Calculated properties

Q: What does r²SCAN+rVV10 give for NaSr$_{4}$Ni$_{6}$Cd in P$\bar{3}$m1, No. 164 (remark: the magnetic order is undecided)?
A: The magnetization M is 0.17 μB/atom.

Q: What does hybrid DFT (HSE06) give for MoGaAl in I4$_{1}$/amd, No. 141?
A: The magnetization M is 0.00 μB/atom.

Q: What does DFT (r2SCAN) give for Ba$_{4}$Bi$_{2}$RhIrO$_{10}$ in C2, No. 5?
A: The magnetization M is 0.00 μB/atom.

Q: What does DFT (r2SCAN) give for BaSr$_{2}$Cu$_{2}$Sc$_{2}$O$_{5}$Se$_{2}$ in I4/mmm, No. 139?
A: The magnetization M is 0.00 μB/atom.

Task: estimate the DFT (r2SCAN) result for Y2Be17 in R-3m.
Answer: magnetization M 0.00 μB/atom

Task: estimate the DFT (r2SCAN) result for Hf$_{3}$InB$_{4}$Bi in P3m1, No. 156.
Answer: magnetization M 0.00 μB/atom

Task: estimate the r²SCAN+U result for CuGeO$_{3}$ in C2/m, No. 12.
Answer: magnetization M 0.00 μB/atom

Q: What does DFT (r2SCAN) give for CsSrMnCrN$_{4}$ in Pbcm, No. 57 (remark: the magnetic order is undecided)?
A: The magnetization M is 0.00 μB/atom.

Task: estimate the r²SCAN+rVV10 result for SrCaNi$_{3}$ in P$\bar{3}$m1, No. 164 (remark: the magnetic order is undecided).
Answer: magnetization M 0.10 μB/atom

Task: estimate the DFT (r2SCAN) result for LiBa$_{2}$AlO$_{4}$ in Cmc2$_{1}$, No. 36.
Answer: magnetization M 0.00 μB/atom

Q: What does DFT (r2SCAN) give for Hf2PdPtAlSb in R3m?
A: The magnetization M is 0.00 μB/atom.

Task: estimate the DFT (r2SCAN) result for RePt in P6$_{3}$/mmc, No. 194.
Answer: magnetization M 0.00 μB/atom

Task: estimate the DFT (r2SCAN) result for ScZr$_{3}$N$_{4}$ in Pm$\bar{3}$m, No. 221.
Answer: magnetization M 0.00 μB/atom

Q: What does DFT (r2SCAN) give for GaCrMo$_{2}$O$_{8}$ in Immm, No. 71?
A: The magnetization M is 0.00 μB/atom.

Q: What does r²SCAN+rVV10 give for CaZrSb in P4/nmm?
A: The magnetization M is 0.00 μB/atom.

Task: estimate the DFT (r2SCAN) result for TbPtGa in Pnma (remark: 4f moments left out).
Answer: magnetization M 0.00 μB/atom